Computed values

At the r2SCAN+D3(BJ) level, Ga8Te4Se3S (P3m1) (remark: doubtful: it includes the strain energy of another functional's geometry) shows an energy of mixing from Ga2TeSe and Ga2TeS in the P-6m2 structure of 1.298 meV/atom.